compound, space group, theory, remark, magnetic moment [μB per atom], lab value
RbAgNi2F6, "Fm-3m, no. 225", r²SCAN+U, -, 0.0, -
PbHfO3, Pnma, DFT (r2SCAN), -, 0.0, -
KTe, P63/mmc, DFT-PBE, -, 0.0, -
Gd4Ir3, "I-43d, no. 220", DFT-PBE, -, 0.0, -
Eu2CrTaO6, "Fm-3m, no. 225", hybrid DFT (HSE06), -, 1.1, -
CsAg2I3, "Cmcm, no. 63", r²SCAN+rVV10, -, 0.0, -
zircon-type YCrO4, -, r²SCAN+U+rVV10, -, 0.2, -
C3H4OSe, "P-1, no. 2", r²SCAN+rVV10, -, 0.0, -
FeOsCl8, "C2/c, no. 15", r²SCAN+U+rVV10, -, 0.0, -
BaZrS3, "Cmc21, no. 36", r²SCAN+rVV10, -, 0.0, -
La3Ac2Sb3As, P63/mcm, DFT (r2SCAN), -, 0.0, -
HfFe8Al4, "I4/mmm, no. 139", DFT (r2SCAN), -, 1.4, -
Sc4OsCl4, C2/c, DFT (r2SCAN), -, 0.0, -
Sc4ZrAlSi4, "Amm2, no. 38", DFT-PBE, -, 0.0, -
MgCo2O4, Fd-3m, DFT (r2SCAN), -, 0.0, -
KLiCd2BiSb, "Amm2, no. 38", DFT (r2SCAN), -, 0.0, -
LiMnCrF6, "P321, no. 150", r²SCAN+U, -, 0.4, LiMnCrF6 (phase not stated): saturation moment per atom = 0.456 μB (4.2 K)
KZrSe2, "R-3m, no. 166", r²SCAN+rVV10, -, 0.0, -
Cs2KOsO6, "Cmcm, no. 63", DFT (r2SCAN), the magnetic order is undecided, 0.1, -
Li2VO3Cl, P21/m, r²SCAN+rVV10, -, 0.0, -
NaMo2O4, "C2/m, no. 12", DFT (r2SCAN), -, 0.0, -
Ca3N2, "C2/m, no. 12", DFT (r2SCAN), -, 0.0, -
LiNiSi2O6, "C2/c, no. 15", DFT (r2SCAN), -, 0.1, -
TiMn5Ga3Sn, "Pm, no. 6", r²SCAN+rVV10, -, 1.5, -
Ca2Cr5O10, C2/m, r²SCAN+U, the magnetic order is undecided, 0.5, -
Hf2SeS3, P-3m1, rev-vdW-DF2, -, 0.0, -
Sn2SiO6, "P42/mnm, no. 136", DFT-PBE, -, 0.0, -
Mn2TiBr7, Cm, DFT (r2SCAN), the magnetic order is undecided, 0.0, -
La4Ni3O10, "I4/mmm, no. 139", r²SCAN+U, the magnetic order is undecided, 0.2, -
B2 MnZn, Pm-3m, DFT-PBE, -, 0.0, -
Fe2GeSe4, P-42m, DFT (r2SCAN), -, 0.0, -
CuMoF8, "P21, no. 4", r²SCAN+U, -, 0.0, -